| Compound | Space group | Functional | Result |
|---|---|---|---|
| Cs₂SrCd₂O₄ | C2/m | r2SCAN+SOC | magnitude of the valence-band spin splitting 0.00 meV; k-linear spin-splitting coefficient of the valence band 0.00 eV Å; spin splitting ΔCB 0.00 meV; SOC-induced spin-splitting parameter α (conduction band) 0.00 eV Å |
| La(SeH)₂Cl | P2₁/m | r2SCAN+SOC | magnitude of the valence-band spin splitting 0.00 meV; k-linear spin-splitting coefficient of the valence band 0.00 eV Å; spin splitting ΔCB 0.00 meV; SOC-induced spin-splitting parameter α (conduction band) 0.00 eV Å |
| cadmium orthosilicate (Cd₂SiO₄) | Fddd | r2SCAN+SOC | magnitude of the valence-band spin splitting 0.00 meV; k-linear spin-splitting coefficient of the valence band 0.00 eV Å; spin splitting ΔCB 0.00 meV; SOC-induced spin-splitting parameter α (conduction band) 0.00 eV Å |
| CsYSiO₄ | P2₁/m | r2SCAN+SOC | magnitude of the valence-band spin splitting 0.00 meV; k-linear spin-splitting coefficient of the valence band 0.00 eV Å; spin splitting ΔCB 0.00 meV; SOC-induced spin-splitting parameter α (conduction band) 0.00 eV Å |
| C₈H₉N₅O₂S | P1̄ | r2SCAN+SOC | magnitude of the valence-band spin splitting 0.00 meV; k-linear spin-splitting coefficient of the valence band 0.00 eV Å; spin splitting ΔCB 0.00 meV; SOC-induced spin-splitting parameter α (conduction band) 0.00 eV Å |
| C₁₅H₁₃BrO₅S | P1̄ | r2SCAN+SOC | magnitude of the valence-band spin splitting 0.00 meV; k-linear spin-splitting coefficient of the valence band 0.00 eV Å; spin splitting ΔCB 0.00 meV; SOC-induced spin-splitting parameter α (conduction band) 0.00 eV Å |
| taaffeite (Mg₃BeAl₈O₁₆) | - | r2SCAN+SOC | magnitude of the valence-band spin splitting 0.00 meV; spin splitting ΔCB 0.00 meV |
| C₁₆H₂₁NO₂ | P2₁ | r2SCAN+SOC | magnitude of the valence-band spin splitting 0.00 meV; spin splitting ΔCB 0.00 meV |
| C₇H₃Cl₂NO | P1̄ | r2SCAN+SOC | magnitude of the valence-band spin splitting 0.00 meV; k-linear spin-splitting coefficient of the valence band 0.00 eV Å; spin splitting ΔCB 0.00 meV; SOC-induced spin-splitting parameter α (conduction band) 0.00 eV Å |
| Na₂MgSe₂ | Ibam | r2SCAN+SOC | magnitude of the valence-band spin splitting 0.00 meV; k-linear spin-splitting coefficient of the valence band 0.00 eV Å; spin splitting ΔCB 0.00 meV; SOC-induced spin-splitting parameter α (conduction band) 0.00 eV Å |
| C16H18O2 | Fdd2 | r2SCAN+SOC | magnitude of the valence-band spin splitting 0.00 meV; spin splitting ΔCB 0.00 meV |
| Rb2AgBiCl6 | I4/m | r2SCAN+SOC | magnitude of the valence-band spin splitting 0.00 meV; k-linear spin-splitting coefficient of the valence band 0.00 eV Å; spin splitting ΔCB 0.00 meV; SOC-induced spin-splitting parameter α (conduction band) 0.00 eV Å |
| Li2SnBr6 | R-3 | r2SCAN+SOC | magnitude of the valence-band spin splitting 0.00 meV; k-linear spin-splitting coefficient of the valence band 0.00 eV Å; spin splitting ΔCB 0.00 meV; SOC-induced spin-splitting parameter α (conduction band) 0.00 eV Å |
| Cs₂GeW₃O₁₂ | C2 | r2SCAN+SOC | magnitude of the valence-band spin splitting 0.00 meV; spin splitting ΔCB 180 meV |
| CdH₂Cl₂ | C2/m | r2SCAN+SOC | magnitude of the valence-band spin splitting 0.00 meV; k-linear spin-splitting coefficient of the valence band 0.00 eV Å; spin splitting ΔCB 0.00 meV; SOC-induced spin-splitting parameter α (conduction band) 0.00 eV Å |
| Bi₂Sn₂S₅ | P3̄m1 | r2SCAN+SOC | magnitude of the valence-band spin splitting 0.00 meV; k-linear spin-splitting coefficient of the valence band 0.00 eV Å; spin splitting ΔCB 0.00 meV; SOC-induced spin-splitting parameter α (conduction band) 0.00 eV Å |
| barium triselenide (BaSe₃) | Cmcm | r2SCAN+SOC | magnitude of the valence-band spin splitting 0.00 meV; k-linear spin-splitting coefficient of the valence band 0.00 eV Å; spin splitting ΔCB 0.00 meV; SOC-induced spin-splitting parameter α (conduction band) 0.00 eV Å |
| AsSeBr | P2₁/m | r2SCAN+SOC | magnitude of the valence-band spin splitting 0.00 meV; k-linear spin-splitting coefficient of the valence band 0.00 eV Å; spin splitting ΔCB 0.00 meV; SOC-induced spin-splitting parameter α (conduction band) 0.00 eV Å |
| sodium dithionate (Na₂S₂O₆) | P3̄1m | r2SCAN+SOC | magnitude of the valence-band spin splitting 0.00 meV; k-linear spin-splitting coefficient of the valence band 0.00 eV Å; spin splitting ΔCB 0.00 meV; SOC-induced spin-splitting parameter α (conduction band) 0.00 eV Å |
| V₄Rh₅Sb₅ | I4̄ | r2SCAN+SOC | magnitude of the valence-band spin splitting 0.00 meV; k-linear spin-splitting coefficient of the valence band 0.07 eV Å; spin splitting ΔCB 0.00 meV |
| C₃₂H₂₈N₂S₄ | P1̄ | r2SCAN+SOC | magnitude of the valence-band spin splitting 0.00 meV; k-linear spin-splitting coefficient of the valence band 0.00 eV Å; spin splitting ΔCB 0.00 meV; SOC-induced spin-splitting parameter α (conduction band) 0.00 eV Å |
| MgAs₂ | I4₁22 | r2SCAN+SOC | magnitude of the valence-band spin splitting 0.00 meV; k-linear spin-splitting coefficient of the valence band 0.12 eV Å; spin splitting ΔCB 0.00 meV; SOC-induced spin-splitting parameter α (conduction band) 0.09 eV Å |
| Ag₅SbS₄Cl₂ | Amm2 | r2SCAN+SOC | magnitude of the valence-band spin splitting 3 meV; spin splitting ΔCB 0.00 meV; SOC-induced spin-splitting parameter α (conduction band) 0.09 eV Å |
| C₁₃H₁₃F₃O₂ | P1̄ | r2SCAN+SOC | magnitude of the valence-band spin splitting 0.00 meV; k-linear spin-splitting coefficient of the valence band 0.00 eV Å; spin splitting ΔCB 0.00 meV; SOC-induced spin-splitting parameter α (conduction band) 0.00 eV Å |